Calculated properties

lonsdaleite (C) (#194), initially hexagonal diamond by rev-vdW-DF2 => total energy with respect to the diamond structure 26.67 meV per atom